Crystal  Case  Method  Remark  ΔE$_{f}$ w.r.t. 0.75 CaTiO$_{3}$ + 0.25 NaNbO$_{3}$ (both perovskite) [meV per formula unit]
perovskite CaTiO3 with 2 Na for Ca and 2 Nb for Ti in 8 formula units  one quasi-random cell, stress-free  DFT-PBEsol  not checked against measurements; the perovskite cell's tilts and polarity may come from its cation order  29.9